First-principles data

compound; system; functional; remark; thermodynamically stable charge state for EF at the GaN valence band maximum [e]; thermodynamically stable charge state at EF = E_CBM in GaN [e]
C on Ga's site near the interface of SiO2 on the polar faces of GaN; 3.7 Å into the GaN from interface 1, the Ga face, (0001), of GaN against SiO2; HISS; "one site in one model; shallow levels aren't counted"; 2; -1